Computed values

Q: What does rev-vdW-DF2 give for CoHCl(ads) on Co(0001)?
A: The shortest bond from adsorbate Co to surface Co is 2.23 Å, the shortest bond from adsorbate Cl to surface Co is 2.36 Å, the shortest bond from adsorbate H to surface Co is 1.66 Å, the Co-Cl bond length within the adsorbate is 2.19 Å and the Co-H bond length within the adsorbate is 1.62 Å.